First-principles data

rev-vdW-DF2 predicts that HF* dissociation to F* and H* on the Ir(100) surface has a F-H distance in the transition state (breaking bond) of 1.29 Å, a magnitude of the transition state's imaginary frequency (rigid slab) of 993 cm-1, a net Bader charge on the adsorbate in the transition state of -0.27 e and a zero-point correction to the forward barrier of -0.11 eV.